We ran DFT-r2SCAN on an O atom (bonded to 2 Ga and 2 Zn; 2.49 Å from the defect) at an O vacancy holding one H (charge -1; as H on metal; the missing O was bonded to 2 Ga and 1 Zn; nearest metals Ga at 1.6 Å, Zn at 1.7 Å, Ga at 2.1 Å, Ga at 3.1 Å and Zn at 3.5 Å) in a-InGaZnO4 (cooling rate 3 K/ps) (remark: such values missed their lab check; a learned potential made the glass; it may ionize in a larger cell; metals trap two of the electrons, and in HSE06 such forms are almost never as stable as charge +1) and found that its ¹⁷O QCC (C_Q) is 3.68 MHz and its asymmetry parameter of the nuclear quadrupole interaction is 0.56.